1. ErNb$_{4}$Se$_{8}$ (space group P6$_{3}$/mmc): r2SCAN+rVV10 formation energy -1.27 eV/atom
2. Y$_{2}$Ge$_{2}$O$_{7}$ (space group C2/m): r2SCAN formation energy -2.83 eV/atom
3. Cs2CeO3 (space group Cmc21): r2SCAN formation energy -2.52 eV/atom
4. CrTi$_{2}$N$_{3}$ (space group P4/nmm): r2SCAN formation energy -1.56 eV/atom
5. Na$_{4}$Mg$_{3}$ZnH$_{12}$ (space group P-1): r2SCAN formation energy -0.24 eV/atom
6. Sn$_{2}$GeI$_{6}$ (space group Fdd2): r2SCAN+rVV10 formation energy -0.40 eV/atom
7. Sr$_{16}$Zr$_{7}$TeO$_{32}$ (space group P1): r2SCAN0 formation energy -3.26 eV/atom
8. SrCuC (space group P-3m1): r2SCAN formation energy -0.10 eV/atom
9. Heusler Ir$_{2}$MnAl (space group Fm-3m): r2SCAN formation energy -0.75 eV/atom
10. Li$_{2}$Ni$_{23}$O$_{24}$ (space group R-3m): r2SCAN+U formation energy -1.28 eV/atom
11. VO(AsO$_{4}$) (space group Pnma): r2SCAN+rVV10 formation energy -1.90 eV/atom
12. CdIn$_{4}$P$_{4}$S (space group R3m): r2SCAN+rVV10 formation energy -0.43 eV/atom
13. ZnBe$_{3}$Se$_{4}$ (space group Amm2): r2SCAN+rVV10 formation energy -0.89 eV/atom
14. Ni3B (space group I-4): r2SCAN formation energy -0.20 eV/atom; vs observed: Ni3B (orthorhombic, Pnma): formation enthalpy = -0.23 eV/atom (298 K)
15. Pt$_{2}$NiGa (space group Pmmn): r2SCAN formation energy -0.42 eV/atom
16. Ca2BeN2 (space group Ibam): r2SCAN formation energy -1.01 eV/atom
17. Nb9C3P5SBr (space group P3m1): r2SCAN+D4 formation energy -1.00 eV/atom
18. HfTiNb2C4 (space group Cmmm): r2SCAN formation energy -0.85 eV/atom
19. ZrSi (space group Pnma): r2SCAN formation energy -0.98 eV/atom; vs observed: ZrSi (phase not stated): formation enthalpy = -155 kJ/mol (298 K)
20. Sr$_{3}$Hf$_{4}$Zn$_{10}$ (space group P-6m2): r2SCAN+rVV10 formation energy -0.26 eV/atom
21. Rb$_{2}$BeSiS$_{4}$ (space group C2/c): r2SCAN formation energy -1.25 eV/atom
22. K5As4 (space group C2): r2SCAN+rVV10 formation energy -0.46 eV/atom; vs observed: K5As4 (C2/m): formation enthalpy = -452.7 kJ/mol (298 K)
23. Gd2MgZrO6 (space group P21/c): r2SCANh formation energy -3.59 eV/atom
24. Er$_{2}$OsPd (space group Fm-3m): r2SCAN formation energy -0.66 eV/atom